{"formula": "hexagonal MoP (molybdenum phosphide)", "sg": "P6₃/mmc", "xc": "DFT-PBEsol", "heat of formation [eV atom⁻¹]": -0.7}
{"formula": "cubic Cu₂AuSb", "sg": "F4̄3m", "xc": "SCAN", "calculated band gap Eg [eV]": 0.0}